According to DFT-r2SCAN, trigonal Ge5C (space group No. 156) has an average DOS within approximately ±0.4 eV of the Fermi level of 0.088 states/eV per atom.
At the DFT-PBE level, a slab cut parallel to the (001) plane of InP (indium phosphide) (about 14 Å thick) shows a unit-cell parameter a of 3.913 angstrom, an avg. NN distance rNN of 2.734 angstrom and a geometric thickness (center to center of the outermost atoms) of 11.16 angstrom.
According to DFT-r2SCAN, the (10-11) surface of AgAl (space group R-3m) (7.7 Å film) (remark: doubtful) has an average DOS within approximately ±0.2 eV of the Fermi level of 0.334 states/eV per atom.
According to DFT-PBEsol, the (010) surface of PtNiGe2 (space group P21/c) (5.9 Å film) has a work function φ of 4.77 eV.
According to PET-MAD-S 1.6+D3(BJ) (machine-learned potential), a two-dimensional crystal of orthorhombic BiSbS3 (space group No. 62) (1 layer) has a ΔHf of -0.34 eV per atom.
At the PET-MAD-S 1.6 (machine-learned potential) level, Ga substituting for Ge in Li2PbGeS4 (space group I-42m) (1 in 4) shows a substitution energy of -0.27 eV.
At the DFT-PBEsol level, a (11-20)-oriented trigonal ordered Ga0.25Al0.75As surface (space group No. 164) (7.5 Å film) shows a surface energy γ of 0.53 J m⁻².
According to DFT-PBEsol, orthorhombic ordered Al0.25In0.75Sb0.5As0.5 (space group No. 35) has a highest Γ-point phonon frequency of the simulation cell of 305.8 1/cm and an AlIn3As4–AlIn3Sb4 mixing energy (P-43m endmembers as reference) of 23.44 meV/atom.
At the PET-OMAD-S (machine-learned potential) level, the (010) surface of SnSi2CGe2 (space group Imm2) (3.9 Å film) shows a surface energy γ of 0.85 J m⁻².
According to PET-OMat-S (machine-learned potential), cubic ordered Si0.875Ge0.125 (space group No. 215) has a bulk elastic modulus of 84 GPa.
At the DFT-PBEsol level, a neutral Ga-on-Al antisite (next to 1 As and 3 Sb) in GaAl2As2Sb (space group P3m1) (24-atom cell) shows an average outward relaxation of the first-neighbor shell around the defect of -0.009 angstrom and a maximum change in position of a host atom of 0.031 angstrom.
At the DFT-PBEsol level, a neutral In-on-Al antisite (site 1 of 2) in InAlBN3 (space group Cm) (36-atom cell, from the pure elements) shows a formation enthalpy of 3.70 eV.
At the DFT-HSE06 level, a (100)-oriented tetragonal ordered PbS0.5Se0.5 surface (space group No. 129) (8.6 Å film) shows an EA of 3.29 eV.
According to DFT-PBE, tetragonal ordered Al0.5Ga0.5Sb (space group No. 115) has an average volume per atom of 30.1 Å3/atom.
As measured, bulk In0.5Ga0.5As (alloy, F-43m) has a band gap of 0.81 eV. At the DFT-r2SCAN level, a (11-20)-oriented trigonal ordered In0.5Ga0.5As surface (space group No. 156) (10.3 Å film) shows a computed energy band gap of 1.25 eV.
According to PBEsol+D3(BJ), the (010) surface of MgBe3O4 (space group Cm) (7.1 Å film) has an EA of 1.64 eV.
According to DFT-PBE, orthorhombic Ni2Pt4Ge3 (space group No. 38) has an average DOS within approximately ±0.4 eV of the Fermi level of 0.332 states/eV per atom.
According to RPBE, a (100)-oriented orthorhombic Ru2Ir surface (space group No. 71) (8.1 Å film) has a work function φ of 3.91 eV.
According to PET-OMat-S (machine-learned potential), monoclinic ordered Sc0.5In0.5N (space group No. 10) has a Voigt–Reuss–Hill shear modulus of 100.8 GPa, a VRH-averaged elastic modulus E of 254.3 GPa, a Poisson's ratio (Voigt–Reuss–Hill average) of 0.261, a longitudinal wave velocity of the polycrystalline aggregate of 7.015 km s⁻¹, an aggregate shear-wave velocity VS of 3.987 km s⁻¹ and a θD^el of 571.8 K.
According to r2SCAN+SOC, hafnium at the tantalum position (HfTa) in hexagonal TiTaSi2 (space group No. 187) (1 in 9) (remark: doubtful: it includes the strain energy of another functional's geometry) has a substitution energy of -0.08 eV.
According to PET-OMat-S+D3(BJ) (machine-learned potential), monoclinic SnPtS2Se2 (space group No. 6) has a Voigt–Reuss–Hill shear modulus of 29.96 GPa, a VRH-averaged elastic modulus E of 75.41 GPa and a Poisson's ratio (Voigt–Reuss–Hill average) of 0.258.
At the DFT-PBE level, L11 PtAg shows a ΔHf of -0.04 eV per atom.
According to HSE06@PBE, Al3InN4 (space group P-43m) has a computed largest spacing between adjacent energy levels near the Fermi level of 3.566 eV and a computed occupied-unoccupied gap of 3.566 eV.
At the PET-MAD-S 1.6 (machine-learned potential) level, the (001) surface of ZrTi4N5 (space group Immm) (22.9 Å film) shows a surface energy γ of 3.00 J m⁻².